Calculated properties

crystal; space group; case; theory; result
BaGdSi4; Immm; +1% biaxial strain in the (010) plane; PBEsol; cell volume per atom 22.0 Å^3/atom
AgCu4As3S4; Pm; at 4 GPa; r²SCAN; calculated bandgap energy 0.00 eV
WS2; P63/mmc; +1.2% biaxial strain in the (0001) plane; r2SCAN+D3(BJ)-ATM; "elastic strain energy 4.933 meV per atom; average in-plane stress (tensile positive) 3.554 GPa"
ScBi2AlO6; R3; -; SevenNet-0 (machine-learned potential); cell volume per atom 12.7 Å^3/atom
AlGa₂InO₆; R3; 23% unlike-species pairs, R3 ordering; HSE06@PBE; calculated bandgap energy 3.92 eV
AgPdSn; I4/mmm; -; PBE; average DOS within approximately ±0.2 eV of the Fermi level 0.334 states/eV per atom
Pd2PtNi5; Cmmm; -; MACE-MPA-0 (machine-learned potential); incompressibility 195 GPa
Mo₂O₁₁V₂; R-3m; -; MACE-MPA-0+D3(BJ) (machine-learned potential); lowest zone-centre optic mode frequency (negative when imaginary) -280.6 cm⁻¹